| compound | system | method | remark | result |
|---|---|---|---|---|
| gas-phase ligand exchange Cu(acac)2 + SiH2Cl2 → CuH(acac) + SiHCl2OC(CH3)(CHC(CH3)(O)) | acac: acetylacetonate | transition-state theory with Eckart tunneling on PW6B95-D3(BJ)//ωB97X-D3(BJ) | not checked against measurements | log10 rate constant (cm3 molecule-1 s-1, 100 °C, high-P limit) -21.5; log10 rate constant (cm3 molecule-1 s-1, 200 °C, high-P limit) -20.3; log10 rate constant (cm3 molecule-1 s-1, 300 °C, high-P limit) -19.5; log10 rate constant (cm3 molecule-1 s-1, 400 °C, high-P limit) -18.9 |
| bare monoclinic HfO2(-111) | ordered monolayer of the amine C6H7N (R-NH2 → RNH2*, R = phenyl), 2.29 molecules per nm², 1 per cell | BEEF-vdW on rev-vdW-DF2 geometries | not checked against measurements | SAM formation energy per molecule vs the unfunctionalized surface and gas-phase precursor (negative if exothermic) -1.22 eV |
| amorphous InGaZnO4 with 6.9 OH per nm² | reaction O-Ti(OiPr)3* + H2O → O-Ti(OH)(OiPr)2* + iPrOH (co-reactant's ligand exchange; following O-H* + Ti(OiPr)4 → O-Ti(OiPr)3* + iPrOH; the grafted Ti is bonded to one O and one OH of the surface), 1.16 nm² cell | rev-vdW-DF2//r²SCAN+rVV10 | not checked against measurements; one patch of a glass that a learned potential made | E$_{ads}$ of the unreacted molecule (negative = bound) -0.97 eV; E(separated products) − E(separated reactants) 0.07 eV; reaction energy for the lowest-energy site found, between separated reactants and separated products 0.05 eV; reaction energy from separated reactants to adsorbed products, before desorption -0.46 eV; product desorption energy 0.53 eV |
| gas-phase oxidative addition IrCp(CO) + Si2H6 → Ir(SiH3)2Cp(CO) | - | ωB97M-V//ωB97X-D3(BJ) | this method missed its lab check on transition metals' reaction enthalpies; strong spin-orbit coupling is left out | ΔH$_r$(T = 298 K) -351.2 kJ/mol; molar Gibbs energy change on reaction at 100 °C and a pressure of 1 bar -280.9 kJ/mol; molar Gibbs energy change on reaction at 200 °C and a pressure of 1 bar -261.6 kJ/mol; molar Gibbs energy change on reaction at 300 °C and a pressure of 1 bar -242.4 kJ/mol; molar Gibbs energy change on reaction at 400 °C and a pressure of 1 bar -223.3 kJ/mol |